{"compound": "tetragonal In2Ba3O6", "space_group": "No. 139", "method": "r2SCAN, harmonic", "min ω_opt(Γ) (r2SCAN, < 0 if imaginary) [1/cm]": 60, "highest q = 0 phonon frequency from the analytic part of the r2SCAN dynamical matrix [1/cm]": 566, "lowest wavenumber of the cell-doubling phonons calculated with r2SCAN (negative if imaginary) [1/cm]": 37, "r²SCAN minimum phonon frequency (negative if imaginary, otherwise set to 0) [1/cm]": 0, "phonon cutoff frequency from r2SCAN [1/cm]": 642, "r2SCAN phonon frequency averaged over all modes [1/cm]": 235}
{"compound": "orthorhombic TaTiSi", "space_group": "No. 69", "method": "r2SCAN meta-GGA", "shear modulus of elasticity [GPa]": 128, "Young's modulus [GPa]": 314}
{"compound": "orthorhombic InSrON", "space_group": "No. 29", "method": "r2SCAN meta-GGA", "maximum directional lattice thermal conductivity at room temperature from the Boltzmann transport equation with r2SCAN [W m-1 K-1]": 8.93}
{"compound": "Cu3(SeO3)2F2", "space_group": "C2/m", "method": "r2SCAN+U+rVV10", "mean atomic volume [Å3/atom]": 13}
{"compound": "La2Si2O7", "space_group": "C2/m", "method": "HSE06 hybrid DFT", "calculated band gap E_g [eV]": 6.2}
{"compound": "rhombohedral In2Ir3Zr2", "space_group": "No. 160", "method": "r2SCAN meta-GGA", "shear modulus of elasticity [GPa]": 58, "Young's modulus [GPa]": 157}
{"compound": "cubic MnMg3Se4", "space_group": "No. 215", "method": "r2SCAN+rVV10", "lowest optical phonon frequency ω_opt(Γ) [1/cm]": 74}
{"compound": "tetragonal SnHg2SiAs4", "space_group": "No. 82", "method": "Boltzmann equation in r2SCAN", "off-diagonal share of the lattice thermal conductivity at room temperature from r2SCAN Boltzmann transport [%]": 8.07, "mean relative phonon linewidth at room temperature (BTE, r2SCAN) [%]": 2.89}